First-principles data

zinc-blende Si₀.₅Ge₀.₅
functional: DFT-PBE
remark: doubtful
energy of mixing from Ge and Si in the Fd-3m structure: 24.54 meV/atom